Crystal & Space group & System & Functional & Remark & Result \\
\hline
TiNiAl & P6₃/mmc, no. 194 & with the lattice vectors of TiPdAl & DFT-r2SCAN & doubtful & elastic stiffness constant C11 145.4 GPa; elastic stiffness constant C12 43.44 GPa; elastic stiffness constant C13 113.4 GPa; elastic stiffness constant C33 37.13 GPa; elastic stiffness constant C44 25.85 GPa \\
TaSTe & F-43m, no. 216 & - & DFT-PBEsol & doubtful: the cell is unstable against strain in DFT & elastic stiffness constant C11 15.32 GPa; elastic stiffness constant C12 66.60 GPa; elastic stiffness constant C44 -9.98 GPa \\
TaPd2Au & I4/mmm & on the lattice of TaPd2Cu & EAM (force field) & doubtful: it relaxed to a cell whose proportions differ from the given one's by over 8% & elastic stiffness constant C11 380.0 GPa; elastic stiffness constant C12 380.2 GPa; elastic stiffness constant C13 258.2 GPa; elastic stiffness constant C33 344.9 GPa; elastic stiffness constant C44 76.57 GPa \\
MoCo & Pm-3m, no. 221 & with the lattice vectors of TiCo & SevenNet-0 (machine-learned potential) & - & elastic stiffness constant C11 63.09 GPa; elastic stiffness constant C12 261.8 GPa; elastic stiffness constant C44 -20.38 GPa \\
Ti₃Cu₅ & P4/mmm, no. 123 & - & SevenNet-l3i5 (machine-learned potential) & - & elastic stiffness constant C11 138.0 GPa; elastic stiffness constant C12 141.2 GPa; elastic stiffness constant C13 116.3 GPa; elastic stiffness constant C33 195.9 GPa; elastic stiffness constant C44 53.75 GPa \\
Cu₆Pb & R-3m, no. 166 & - & PET-OMAD-S (machine-learned potential) & - & elastic stiffness constant C11 186.1 GPa; elastic stiffness constant C12 94.31 GPa; elastic stiffness constant C13 71.02 GPa; elastic stiffness constant C33 82.25 GPa; elastic stiffness constant C44 25.22 GPa \\
CClN & P4/nmm, no. 129 & - & DFT (LDA) & - & elastic stiffness constant C11 10.51 GPa; elastic stiffness constant C12 12.10 GPa; elastic stiffness constant C13 4.19 GPa; elastic stiffness constant C33 94.97 GPa; elastic stiffness constant C44 5.68 GPa \\
C15 PuNi2 & Fd-3m & - & DFT-HSE06 & doubtful: the cell is unstable against strain in DFT & elastic stiffness constant C11 187.4 GPa; elastic stiffness constant C12 97.94 GPa; elastic stiffness constant C44 -16.24 GPa \\
Ta₈Ge & I4/mmm, no. 139 & - & DFT-r2SCAN & doubtful: the cell is unstable against strain in DFT & elastic stiffness constant C11 210.6 GPa; elastic stiffness constant C12 241.1 GPa; elastic stiffness constant C13 155.9 GPa; elastic stiffness constant C33 282.1 GPa; elastic stiffness constant C44 88.69 GPa \\
CrMn₂Pd & Fm-3m, no. 225 & - & DFT-PBEsol & doubtful: the cell is unstable against strain in DFT & elastic stiffness constant C11 73.20 GPa; elastic stiffness constant C12 130.3 GPa; elastic stiffness constant C44 82.09 GPa \\
La₆Sn₃S₂ & I4/mmm, no. 139 & - & MACE-MPA-0 (machine-learned potential) & - & elastic stiffness constant C11 70.69 GPa; elastic stiffness constant C12 25.13 GPa; elastic stiffness constant C13 33.48 GPa; elastic stiffness constant C33 74.38 GPa; elastic stiffness constant C44 -1.58 GPa \\
Nb₃Au₄ & I4/mmm, no. 139 & - & MACE-MPA-0 (machine-learned potential) & - & elastic stiffness constant C11 178.4 GPa; elastic stiffness constant C12 189.4 GPa; elastic stiffness constant C13 146.8 GPa; elastic stiffness constant C33 263.0 GPa; elastic stiffness constant C44 55.45 GPa \\
ZnZrN₂ & I4₁/amd, no. 141 & - & PET-MAD-S 1.6 (machine-learned potential) & - & elastic stiffness constant C11 263.5 GPa; elastic stiffness constant C12 314.1 GPa; elastic stiffness constant C13 131.8 GPa; elastic stiffness constant C33 139.9 GPa; elastic stiffness constant C44 107.6 GPa \\
ZrPdAgTl & F-43m, no. 216 & - & SevenNet-0 (machine-learned potential) & - & elastic stiffness constant C11 109.6 GPa; elastic stiffness constant C12 119.6 GPa; elastic stiffness constant C44 36.65 GPa \\
NaClF & I4/mmm & - & DFT-PBEsol & doubtful: the cell is unstable against strain in DFT & elastic stiffness constant C11 67.42 GPa; elastic stiffness constant C12 9.02 GPa; elastic stiffness constant C13 10.82 GPa; elastic stiffness constant C33 76.66 GPa; elastic stiffness constant C44 -6.16 GPa \\
Ni₅CuGe₂ & R-3m, no. 166 & - & PET-OMat-S (machine-learned potential) & - & elastic stiffness constant C11 267.6 GPa; elastic stiffness constant C12 152.8 GPa; elastic stiffness constant C13 115.2 GPa; elastic stiffness constant C33 299.3 GPa; elastic stiffness constant C44 22.47 GPa \\
Ru2HfGe2 & I4/mmm & - & SevenNet-l3i5 (machine-learned potential) & - & elastic stiffness constant C11 197.7 GPa; elastic stiffness constant C12 143.0 GPa; elastic stiffness constant C13 136.1 GPa; elastic stiffness constant C33 268.2 GPa; elastic stiffness constant C44 -17.03 GPa \\
PdNiSn & P4/nmm & - & SevenNet-l3i5 (machine-learned potential) & doubtful: the cell is unstable against strain in DFT & elastic stiffness constant C11 164.3 GPa; elastic stiffness constant C12 122.2 GPa; elastic stiffness constant C13 120.1 GPa; elastic stiffness constant C33 213.5 GPa; elastic stiffness constant C44 -27.22 GPa \\
InGa₂ & I4/mmm, no. 139 & - & DFT-PBEsol & - & elastic stiffness constant C11 56.97 GPa; elastic stiffness constant C12 55.95 GPa; elastic stiffness constant C13 52.15 GPa; elastic stiffness constant C33 51.06 GPa; elastic stiffness constant C44 8.76 GPa \\
ZrSi₃C₂Ge₂ & P-4m2, no. 115 & - & PET-MAD-S 1.6 (machine-learned potential) & - & elastic stiffness constant C11 243.5 GPa; elastic stiffness constant C12 42.17 GPa; elastic stiffness constant C13 78.99 GPa; elastic stiffness constant C33 339.5 GPa; elastic stiffness constant C44 -53.71 GPa \\
CaZrO₃ & R-3c, no. 167 & - & MACE-MPA-0 (machine-learned potential) & - & elastic stiffness constant C11 261.5 GPa; elastic stiffness constant C12 153.1 GPa; elastic stiffness constant C13 91.60 GPa; elastic stiffness constant C33 205.7 GPa; elastic stiffness constant C44 0.38 GPa \\
CdHgSn₂S₄ & I-42m, no. 121 & - & MACE-MPA-0 (machine-learned potential) & - & elastic stiffness constant C11 39.97 GPa; elastic stiffness constant C12 34.77 GPa; elastic stiffness constant C13 35.28 GPa; elastic stiffness constant C33 44.81 GPa; elastic stiffness constant C44 -36.27 GPa \\
BaSrMn₄O₈ & P-31m, no. 162 & - & PET-OMat-S (machine-learned potential) & - & elastic stiffness constant C11 96.32 GPa; elastic stiffness constant C12 96.89 GPa; elastic stiffness constant C13 48.52 GPa; elastic stiffness constant C33 98.64 GPa; elastic stiffness constant C44 18.10 GPa \\
BaLaN & P4/nmm & - & MACE-MPA-0 (machine-learned potential) & - & elastic stiffness constant C11 40.72 GPa; elastic stiffness constant C12 59.09 GPa; elastic stiffness constant C13 9.94 GPa; elastic stiffness constant C33 14.33 GPa; elastic stiffness constant C44 11.49 GPa \\